First-principles data

* Ca7 O2 Sb2 Si1 (#139): HSE06 hybrid DFT computed smallest direct band-gap energy E<sub>g</sub>,dir 0.99 eV
* NaHP2O6 (Cc): r2SCAN meta-GGA (remark: without LO-TO splitting) ω<sub>max</sub>(Γ) 1620 cm^-1